Simulation summary

## monoclinic ZrO2 in P21/c, Fe on Zr's site, charge -1, spin 5/2, about C1 symmetry, nucleus: Zr with 7 O at 2.03 to 2.31 Å, 3.83 Å from the atom with the most spin
DD-PBE0 on HSE06 geometries results
remark: hardly checked against measurements for such a metal; the isotropic part is numerically unsure by about 3 MHz; the isotropic part lacks core polarization
⁹¹Zr isotropic hyperfine coupling constant: -3.58 MHz

## HfZrO4 in Pc, interstitial O, polar orthorhombic phase, Hf and Zr in alternate (001) planes, charge +1, spin 1/2, about C1 symmetry, nucleus: Zr with 7 O at 2.03 to 2.28 Å, 4.57 Å from the atom with the most spin
DD-PBE0 on HSE06 geometries results
remark: this charge is never the stable one; the isotropic part is numerically unsure by about 3 MHz; the isotropic part lacks core polarization
⁹¹Zr isotropic hyperfine coupling constant: -6.10 MHz